Calculations on the band of the O-H stretch of OH bonded to Hf and Si (one mode per cell) at the reacting site before the step Hf-O-H* + SiH3(NiPr2) → Hf-O-SiH3* + HNiPr2 (earlier: HfCl4 binds at O-H and loses Cl as HCl, then H2O replaces the grafted group's Cl with OH, releasing HCl (three times)) on α-cristobalite SiO2(101) slab bearing 4.9 single silanols (≡Si-OH) per square nanometer of surface (1.6 nm² supercell) with rev-vdW-DF2 yield an average length of the stretching bonds of 0.979 angstrom.
With PBEsol, we obtain for the band of the Ge-H stretch of GeH2 bonded to two Si (4 modes per cell) at the reacting site before the step H* + H* → H2(g) (with one atom from each of two neighbouring top atoms that aren't dimerised (GeH-H and GeH-H); each site atom also has an outer H) on H-covered Si(001)-2×1 (2.4 nm² cell) an average length of the stretching bonds of 1.545 angstrom.
Calculations on the band of the Ru-O stretch of O bonded to Mo and Ru (mixed with the skeletal bend at Mo bonded to Cl, two O and three Ru; Mo-Cl stretch of Cl bonded to Mo; the higher in wavenumber of 2 such; one mode per cell) at the reacting site after the step MoO2Cl2 → MoO2Cl* + Cl* on bare ruthenium (0001) substrate (1.0 nm² supercell) with PBEsol (remark: the product may have lower forms) yield an average length of the stretching bonds of 2.046 angstrom.
With rev-vdW-DF2, we obtain for the band of the Hf-Cl stretch of Cl bonded to Hf (the lower in wavenumber of 2 such; one mode per cell) at the reacting site after the step O-H* + HfCl4 → O-HfCl3* + HCl on Ge(100)-(2×1):H,OH (one of each per dimer, OH at the same end of every dimer in a row) (1.3 nm² supercell) (remark: the product may have lower forms) an average length of the stretching bonds of 2.431 angstrom.
Calculations on the band of the antisymmetric Si-N stretch of NH bonded to two Si (one mode per cell) at the reacting site before the step N-H* + Hf(OMe)4 → N-Hf(OMe)3* + MeOH on β-phase Si3N4 (0001) surface with areal densities of 6.0 NH2/nm² and 6.0 NH/nm² (1.5 nm² supercell) with PBEsol yield an average length of the stretching bonds of 1.718 angstrom.
Calculations on the band of the Al-O stretch of OH bonded to two Al (mixed with the motion of the slab's own bonds; one mode per cell) at the reacting site after the step O-H* + SiMe3Cl → O-SiMe3* + HCl on (0001)-oriented α-Al2O3 with a hydroxylated surface (15.3 bridging OH sites/nm²) (1.4 nm² supercell) with r²SCAN+rVV10 (remark: the product may have lower forms) yield an average length of the stretching bonds of 1.805 angstrom and an interatomic force constant along the bond axis, from the Cartesian Hessian of 11.2 eV/Å².
With rev-vdW-DF2, we obtain for the band of the C-F stretch of CF bonded to C and two F (mixed with the skeletal bend at C bonded to C and three F; one mode per cell) at the reacting site after the step OH* + CF3COOH → O2CCF3* + H2O on hydroxylated monoclinic HfO2(-111), with 2.3 terminal OH and 2.3 bridging OH per nm² (1.3 nm² cell) (remark: the product may have lower forms) an average length of the stretching bonds of 1.348 angstrom.
Calculations on the band of the symmetric N-H stretch of weakly hydrogen-bonded NH2 bonded to Al (6 modes per cell) at the reacting site before the step N-H* + MoO2Cl2 → N-MoO2Cl* + HCl on (10-10) face of AlN whose topmost Al atoms each carry one NH2 and whose topmost N atoms each carry one H (0.9 nm² supercell) with PBEsol yield an average length of the stretching bonds of 1.029 angstrom.
With r²SCAN+rVV10, we obtain for the band of the Ge-H stretch of GeH bonded to three Si (mixed with the Ge-H stretch of GeH bonded to Ge and two Si; one mode per cell) on Si0.5Ge0.5(100)-(2×1), with one H on each dimer atom (1.2 nm² cell) (remark: one random arrangement of the alloy) an average length of the stretching bonds of 1.539 angstrom, an interatomic force constant along the bond axis, from the Cartesian Hessian of 15.0 eV/Å² and a proportion of the band due to the named motion of 72 %.